With r²SCAN shifted to the HSE06 gap, we obtain for EuLiO2 in Pnma, no. 62 a static refractive index n(0) of 1.93, a high-frequency relative permittivity of 3.72, a refractive index at 589 nm of 2.00, a zero-frequency electronic birefringence Δn(0) of 0.137, a birefringence at a wavelength of 589 nm of 0.162 and a νd of 17.
With r²SCAN+rVV10, we obtain for CsReH2Cl8 in P-1 a calculated smallest valence-to-conduction band separation at the same k-point of 0.29 eV and a calculated SOC-corrected band gap of 0.29 eV.
Calculations on ZnCuNb in P2_1/m, no. 11 with r²SCAN yield an interband contribution to ε2 at 3 eV of 16 and an interband contribution to ε2 at 5 eV of 8.8.
With r²SCAN+rVV10, we obtain for UAgBr5 in C2/c, no. 15 a me* along b of 40 m₀.
Calculations on AlFrTe2 in C2/c, no. 15 with r²SCAN+SOC yield a valence-band spin splitting of 0.00 meV, a VB spin-splitting coefficient α of 0.00 eV Å, a spin splitting of the conduction band of 0.00 meV and a linear spin-splitting coefficient of the conduction band of 0.00 eV Å.
With r²SCAN, we obtain for Zn10LaCa in Pmmm, no. 47 a single-crystal elastic constant C11 of 166 GPa, a single-crystal elastic constant C12 of 48.6 GPa, a single-crystal elastic constant C13 of 40.5 GPa, a single-crystal elastic constant C22 of 121 GPa, a single-crystal elastic constant C23 of 50.2 GPa and a single-crystal elastic constant C33 of 129 GPa.
Calculations on NiLi5OF5 in P4/mmm, no. 123 with r²SCAN+U yield a calculated smallest valence-to-conduction band separation at the same k-point of 3.48 eV.
Calculations on InGdI6 in C2, no. 5 with r²SCAN+rVV10 yield an electron effective mass at 4° from the normal to the bc plane of 1.0 m₀, a me* along b of 1.7 m₀ and an effective mass mn* for electrons 4° away from the c axis of 2.5 m₀.